crystal	space group	system	method	remark	result	measured
Mo-Ru-Al compound MoRu3Al2	P4/mmm	(110) surface plane, film 8.4 angstroms in thickness	HSE06	-	theoretical bandgap energy 0.00 eV	-
CsNiC2N2Cl	I4/mmm	neutral vacancy on the Cs sublattice, simulation box of 28 atoms	PBEsol	doubtful	theoretical width of the largest electronic gap close to EF 0.398 eV	-
Sr2HfSnO6 (strontium hafnium tin oxide)	I4/m	-	SevenNet-0 (machine-learned potential)	-	volume 13.8 Å^3/atom	-
Sn2Mo2S7Te	Cm	N-for-S substitution (site 4 of 5), 1 of 28 replaced	HSE06	-	density of states within about 0.4 eV of the Fermi energy 0.189 states/eV per atom	-
CaWO4	I41/amd	(100) surface, 3.7 Å film	r2SCAN	-	electron affinity 2.56 eV	-
Heusler HfPd2Sn	Fm-3m	(110) surface, 4.6 Å film	optB88-vdW	-	electron work function 4.40 eV	-
Na4UO5 (sodium uranium oxide)	I4/m	-	MACE-MPA-0 (machine-learned potential)	-	heat of formation -2.47 eV/atom	formation enthalpy = -2457 kJ/mol (298.15 K)
Pt-Zn-Sn compound Pt9Zn2Sn	P4/mmm	Cu-for-Pt substitution (site 1 of 4), 1 of 18 replaced	HSE06	-	density of states within about 0.4 eV of the Fermi energy 0.491 states/eV per atom	-